Simulation summary

K2NaSbCl6 [P21/c, #14] by r2SCAN with spin–orbit coupling => valence spin splitting 0.00 meV, valence spin splitting coefficient α 0.00 eV Å, conduction spin splitting 0.00 meV, conduction spin splitting coefficient α 0.00 eV Å
Cs2NaTl3Br6 [C2/m, #12] by r2SCAN with spin–orbit coupling => valence spin splitting 0.00 meV, valence spin splitting coefficient α 0.00 eV Å, conduction spin splitting 0.00 meV, conduction spin splitting coefficient α 0.00 eV Å